compound  case  method  remark  result
reaction Rh(C2H4)2(Cp)* → Rh(cyclo[CCHCHCHCH])(C2H4)2* + H* on Rh(111)  -  rev-vdW-DF2  -  C-H bond length in the transition state (breaking bond) 1.56 angstrom; magnitude of the imaginary vibrational wavenumber at the saddle point, slab kept rigid 820 cm^-1; total net Bader charge of the adsorbed species in the TS geometry 0.08 e; zero-point energy contribution to the forward activation barrier -0.13 eV
the fifth transition state in the aqueous cleavage of the Si-N bond of Si(NHSiH3)(NH2)2-NH2 (a cluster model of silicon nitride) by H3PO4  3 further explicit waters, etchant at 1 mol/L, associative path; at this point: Si-N breaks  ωB97M-V/SMD//B3LYP-D4  -  bond order (Wiberg) of the Si–N linkage to the departing fragment 0.07; intrinsic atomic orbital (IAO) charge on the Si center 1.80 e; IAO partial charge of the leaving nitrogen atom -0.86 e
amorphous SiO2 with 4.1 OH per nm²  surface O atom (bonded to Si, and to C of the adsorbate; 2.2 Å below the adsorbate-free surface's top heavy atom) beside reacted C2H4 (inserted into a surface Si-O bond), coverage 0.69 per nm²  PBEsol ΔSCF on r2SCAN+rVV10 geometries  its lab check passed, but had no case like this; one small patch, and a learned potential made the glass; the surface is metastable, as it has a lower form; other products may be lower  O 1s core-electron binding energy (CEBE) from the adsorbate-free substrate's vacuum level on a scale anchored to one measured line 538.12 eV; ΔBE(O 1s) vs. the substrate peak -0.04 eV
pristine (-111) facet of m-HfO2  one impact of a neutral 5 eV O atom, incident along the normal, on a line that passes 0.80 Å from O 1.2 Å below the top and 1.59 Å from Hf 1.2 Å below the top, slab at 0 K, at the moment of the greatest force on the projectile  RPBE on r2SCAN geometries  not checked against measurements; one trajectory, not a mean  potential energy with respect to the substrate at rest and the projectile at infinite separation 3.29 eV